First-principles data

low-cristobalite SiO2 (101) facet terminated by single silanols at 4.9/nm², surface O atom (bonded to Si, and to V of the adsorbate; 0.4 Å below the adsorbate-free surface's top heavy atom) beside the adsorbed product of the step O-H* + VO(OiPr)3 → O-VO(OiPr)2* + iPrOH, surface coverage 0.61 nm⁻² by HSE06 ΔSCF on r2SCAN+rVV10 geometries (remark: its lab check passed, but had no case like this; the product may have lower forms) => core-level O 1s binding energy (from the vacuum level of the adsorbate-free surface, calibrated to one measured line) 537.19 eV, core-level O 1s binding-energy shift (relative to the substrate's own line) -0.76 eV